{"compound": "La2Ga4O9", "space_group": "Pbam, no. 55", "method": "DFT-r2SCAN", "atomic volume [Å³/atom]": 13}
{"compound": "NaCu4Sb2", "space_group": "R-3m", "method": "DFT-r2SCAN", "formation energy per atom [eV per atom]": -0.1}
{"compound": "AgInSnS4", "space_group": "Imma, no. 74", "method": "DFT-r2SCAN", "magnetic moment per atom [Bohr magnetons per atom]": 0.0}
{"compound": "PbGa26N27", "space_group": "Fm-3m, no. 225", "method": "r2SCANh", "magnetic moment per atom [Bohr magnetons per atom]": 0.0}
{"compound": "tetradymite-type Bi2Te2Se", "space_group": "R-3m, no. 166", "system": "Cu(i)", "method": "the study of a defect (r2SCAN+rVV10, against HSE06's band edges)", "energy of formation of the defect with the Fermi energy at the gap centre, in the growth limit that favours it [eV]": 0.41, "ΔEf of the interstitial (EF at mid-gap, μ of the pure element) [eV]": 0.41}
{"compound": "TaV3C2", "space_group": "Imma, no. 74", "system": "(010) facet", "method": "DFT-r2SCAN", "surface energy γ [J/m²]": 2.8}
{"compound": "Pr15TmI16O80", "space_group": "C2", "method": "DFT-r2SCAN", "atomic volume [Å³/atom]": 15}
{"compound": "half-Heusler LiZnAs", "space_group": "F-43m", "system": "(110) surface", "method": "DFT-r2SCAN", "remark": "on (110), next to As and Zn", "r2SCAN E_act for H2_ads dissociation [eV]": 1.09, "r2SCAN H2(g) dissociative chemisorption barrier [eV]": 1.001, "H2 dissociation TS energy (r2SCAN) [eV]": 1.00}
{"compound": "KBaFeO3", "space_group": "Cmce", "method": "r2SCAN+U", "computed minimum direct energy gap [eV]": 3.34}
{"compound": "Bi3CoNb12O36", "space_group": "P1, no. 1", "method": "DFT-r2SCAN", "remark": "the magnetic order is undecided", "magnetic moment per atom [Bohr magnetons per atom]": 0.1}
{"compound": "KSnO2", "space_group": "P-1, no. 2", "method": "r2SCAN+rVV10", "magnetic moment per atom [Bohr magnetons per atom]": 0.0}
{"compound": "orthorhombic calcium hafnate", "space_group": "Pnma, no. 62", "method": "DFT-r2SCAN", "atomic volume [Å³/atom]": 13}